[DFT (LDA)] Ta2Sn in No. 139: N(E) within ~0.2 eV of E_F = 0.452 states/eV per atom, Fermi velocity averaged over the Fermi surface = 5.080 10⁵ m/s
[DFT (PBEsol)] CsPb2F5 in No. 139: electron effective mass m* = 0.42 m₀